Computed values

Bi₂Hf₄N₃ in R-3m | r2SCAN | density: 12.48 g/cm³ | cohesive energy: 6.20 eV/atom | states at Fermi level: 0.308 per eV per atom